Simulation summary

HSE06 hybrid DFT run on NaCd2InBr6 (R3) finished: elastic stiffness coefficient c44 = 6.79 GPa, maximum zone-centre vibrational frequency of the computational cell = 165.8 cm⁻¹, Poisson's ratio (Voigt–Reuss–Hill average) = 0.379, aggregate compressional wave velocity V_P = 2.776 km/s, aggregate shear-wave velocity V_S = 1.224 km/s, θ_D from the mean sound velocity = 130.6 K
DFT (PBEsol) run on ZrTaNb2 (Fm-3m) finished: elastic stiffness coefficient c44 = 25.68 GPa, Poisson's ratio (Voigt–Reuss–Hill average) = 0.411, aggregate compressional wave velocity V_P = 4.419 km/s, aggregate shear-wave velocity V_S = 1.714 km/s, θ_D from the mean sound velocity = 218.9 K